Simulation summary

| crystal | space group | system | theory | remark | minimum Al–Al distance at maximum stress among atoms that are neighbors in the unstrained crystal [Å] | max. Al-Al interatomic distance at max. stress (zero-strain neighbor list) [Å] | min. Al-Sc distance at max. stress (neighbors defined at zero strain) [Å] | longest Al-Sc distance at maximum stress among pairs that are neighbours in the undeformed lattice [Å] |
|---|---|---|---|---|---|---|---|---|
| Al₃Sc | Pm3̄m, no. 221 | L12, [110] uniaxial compression, all other stresses zero | r2SCAN | past the first instability in r2SCAN | 2.02 | 2.98 | 2.02 | 2.98 |